Calculated properties

Au7Cu3 (C2), (100) plane strained biaxially by +1.5%; EAM (force field); elastic strain energy: 2.856 meV per atom; mean in-plane normal stress in the tension-positive convention: 2.018 GPa
Cs4I12SnZr (R-3m), (11-20) plane strained biaxially by +0.75%; PET-MAD-S 1.6+D3(BJ) (machine-learned potential); elastic strain energy: 0.122 meV per atom; mean in-plane normal stress in the tension-positive convention: 0.178 GPa
AlCuPt2 (P4/mmm), uniaxial strain ε = +1.5% along [110]; EAM (force field) (remark: doubtful: it relaxed to a cell whose proportions differ from the given one's by over 8%); elastic strain energy: 1.684 meV per atom; stress along the uniaxial loading direction (positive for tension): 2.537 GPa
BBa3O3P (P63/mmc), (0001) plane strained biaxially by +1%; PET-MAD-S 1.6+D3(BJ) (machine-learned potential); elastic strain energy: 1.559 meV per atom; mean in-plane normal stress in the tension-positive convention: 1.129 GPa
AlGa2InSe6 (R3), uniaxial strain ∥ [0001]: -3%, transverse dimensions constant; optB88-vdW; elastic strain energy: 6.717 meV per atom; stress along the uniaxial loading direction (positive for tension): -3.123 GPa
S3Se3Sn8Te2 (Pm), uniaxial strain ε = +1.5% along [100]; optB88-vdW; elastic strain energy: 0.344 meV per atom; stress along the uniaxial loading direction (positive for tension): 0.232 GPa
Hg2S3TeZn2 (P3m1), [1-100]–[0001] shear strain: +2.25%; PET-OMAD-S (machine-learned potential); elastic strain energy: 0.702 meV per atom; shear stress σ_s: 0.403 GPa
InN4Sc2Y (I4/mmm), uniaxial strain ε = -2.4% along [110]; SevenNet-0 (machine-learned potential); elastic strain energy: 5.829 meV per atom; stress along the uniaxial loading direction (positive for tension): -6.085 GPa
AlGaO3 (Cm), (001) plane strained biaxially by -1%; PBEsol; elastic strain energy: 2.289 meV per atom; mean in-plane normal stress in the tension-positive convention: -3.489 GPa
ordered Ge0.25Si0.75 (P-4m2), (100) plane strained biaxially by +3%; LDA; elastic strain energy: 22.48 meV per atom; mean in-plane normal stress in the tension-positive convention: 5.757 GPa
ordered Si0.25Ge0.75C (P-43m), (111) plane strained biaxially by +3%; GFN1-xTB (tight binding); elastic strain energy: 26.08 meV per atom; mean in-plane normal stress in the tension-positive convention: 10.93 GPa
C3Ge3Si4Sn2 (Cm), (010) plane strained biaxially by +1.2%; PBEsol; elastic strain energy: 3.443 meV per atom; mean in-plane normal stress in the tension-positive convention: 2.449 GPa
Co4GeSi3 (R3), +3% biaxial strain in the (10-10) plane; GFN1-xTB (tight binding); elastic strain energy: 16.81 meV per atom; mean in-plane normal stress in the tension-positive convention: 7.253 GPa
Hf2MgO5 (Cmcm), (010) plane strained biaxially by +0.5%; SevenNet-0 (machine-learned potential); elastic strain energy: 0.508 meV per atom; mean in-plane normal stress in the tension-positive convention: 1.200 GPa
AlGa2InO6 (R3), (0001) plane strained biaxially by -3%; PBEsol; elastic strain energy: 26.70 meV per atom; mean in-plane normal stress in the tension-positive convention: -14.21 GPa
GaAlP2 (Cm), +3% biaxial strain in the (010) plane; MACE-MPA-0 (machine-learned potential); elastic strain energy: 19.93 meV per atom; mean in-plane normal stress in the tension-positive convention: 5.026 GPa